compound, system, method, remark, height-matched single-line IR intensity gained per simulation cell [km/mol]
(101) surface of α-cristobalite SiO2 with 4.9 Q³ silanols/nm², "gain peak (mostly the rock of CH3 bonded to O) in the infrared difference spectrum (after less before, reacting groups only, field normal to the surface, 20 cm-1 line width) of the step O-H* + Si(nPr)(OMe)3 → O-Si(OMe)3* + C3H8, cell area 1.6 nm²", r2SCAN+rVV10, not checked against measurements; the product may have lower forms, 4.1
otherwise H-covered Ge(001)-2×1 with a top layer of Si, "gain peak (mostly the antisymmetric stretch of H bonded to two Si) in the infrared difference spectrum (after less before, reacting groups only, field normal to the surface, 20 cm-1 line width) of the step Cl* + H* → HCl(g) (with both atoms from the first of two neighbouring top atoms that aren't dimerised (SiH-Cl and SiH-H); each site atom also has an outer H), cell area 2.6 nm²", r2SCAN+rVV10, not checked against measurements; the product may have lower forms, 2.2
otherwise H-covered Si(111), "gain peak (mostly the Si-H stretch of SiH bonded to three Si) in the infrared difference spectrum (after less before, reacting groups only, field normal to the surface, 20 cm-1 line width) of the step Si2H6(g) → Si2H5* + H* (at two neighbouring top atoms (bare Si and bare Si)), 1.2 nm² cell", r2SCAN+rVV10, not checked against measurements; the product may have lower forms, 9.7
bare AlN(10-10), "gain peak (mostly the rock of CH3 bonded to N; the 3rd highest in wavenumber of 3 such) in the infrared difference spectrum (after less before, reacting groups only, field normal to the surface, 20 cm-1 line width) of the step Hf(NMe2)4 → Hf(NMe2)3* + NMe2*, 0.9 nm² cell", r2SCAN+rVV10, not checked against measurements; the product may have lower forms, 1.2